r2SCAN+rVV10 + harmonic transition-state theory on rescaled r2SCAN geometries and vibrations predicts that diffusion of interstitial Ar in ScAl3 in Pm-3m (at rest Ar takes a site of Al and pushes that atom out, under 1 bar of Ar, as if the solution stayed dilute and no compound formed) (remark: not checked against measurements; the small cell strains the interstitial, raising its energy) has a log10 of the permeability in atoms/(m s) (100 °C) of -116.9, a log10 of the permeability in atoms/(m s) (400 °C) of -57.7 and a log10 of the permeability in atoms/(m s) (800 °C) of -30.3.